Calculated properties

With HSE06, we obtain for a neutral interstitial carbon atom in Ba₂LaO₇Ti₂ (space group I4/mmm) (24-atom host supercell, chemical potentials taken from the elemental phases) (remark: doubtful: it includes the strain energy of another functional's geometry) a formation energy E_f of 2.90 eV.